1. HBr adsorbate on a clean TiN(100) substrate, adsorbed without dissociation, 0.86/nm²: r2SCAN+rVV10 (remark: the program warned about an electronic state; at best metastable, as a reacted form is lower in r2SCAN+rVV10) shortest nonbonded distance from adsorbate Br to surface Ti 3.70 Å, largest change in Br-H bond length on adsorption 0.015 Å